First-principles data

We ran HSE on a (110)-oriented film of NbPt₂ (thickness ≈ 10 Å, Ta substituted for the outermost Nb) and found that its work function is 4.96 eV.